crystal, symmetry, functional, calculated band gap [eV]
ScAlB4, P6/mmm, r2SCAN+rVV10, 0.00